Mn2CuAl (Pmmm, #47), shear strain of +2.25% between the [010] and [100] directions / r²SCAN / net spin moment 1.6 μB per atom
LaYAl2O6 (R32, #155), under biaxial strain of -0.75% in the (10-10) plane / PBE / theoretical direct band gap 4.574 eV
VMoN2 (P-3m1, #164), under uniaxial strain of +3% in the [0001] direction, other dimensions fixed / SevenNet-l3i5 (machine-learned potential) / E(ε) − E(0) 20.72 meV atom⁻¹ / σ (uniaxial, tension positive) 22.44 GPa
CoCu (P-6m2, #187) / PBE (remark: doubtful: it includes the strain energy of another functional's geometry) / formation energy 0.2 eV atom⁻¹